{"compound": "2H-tungsten(IV) sulfide", "space_group": "P63/mmc", "system": "pair made of S-site N and W-site Nb, 2H structure with measured lattice constants, Cs-symmetric defect in charge state 0", "method": "r²SCAN", "interatomic distance d_N–W from the defect N, averaged over 2 adjacent W atoms [angstrom]": 1.987, "total spin magnetic moment [Bohr magnetons]": 0}